Calculated properties

Q: What does HSE06 give for tetragonal Hf₂Ru (No. 123)?
A: The E_form is -0.61 eV/atom.

Q: What does PET-MAD-S 1.6 (machine-learned potential) give for rhombohedral In₄Al₃P₄Sb₃ (No. 160)?
A: The E_form is -0.33 eV/atom.

Q: What does SG4 give for orthorhombic BeCd₃Se₂Te₂ (No. 42)?
A: The E_form is -0.42 eV/atom.

Task: estimate the r2SCAN result for Fr2MoAuI6 (Fm-3m).
Answer: E_form -0.94 eV/atom

Q: What does LDA give for orthorhombic barium orthogermanate (Ba₂GeO₄) (No. 62) (remark: doubtful: it includes the strain energy of another functional's geometry)?
A: The E_form is -2.80 eV/atom.

Task: estimate the HSE06 result for Sc6YInO12 (R-3).
Answer: E_form -3.42 eV/atom

Task: estimate the PET-MAD-S 1.6 (machine-learned potential) result for tetragonal TaHfW₄Mo₂ (No. 115).
Answer: E_form -0.06 eV/atom

Task: estimate the PBEsol result for Cr2MoCo (Fm-3m) (remark: doubtful).
Answer: E_form 0.17 eV/atom

Task: estimate the PBEsol result for orthorhombic Na₂GeBr₄ (No. 65).
Answer: E_form -1.26 eV/atom

Task: estimate the r2SCAN result for orthorhombic Ti₃Ni₃In₂Ga (No. 38).
Answer: E_form -0.40 eV/atom

Q: What does r2SCAN give for monoclinic La₃Tl₃Se₂STe₃ (No. 8)?
A: The E_form is -1.52 eV/atom.

Q: What does LDA give for marcasite-type OsAs₂ (remark: doubtful: it includes the strain energy of another functional's geometry)?
A: The E_form is -0.23 eV/atom.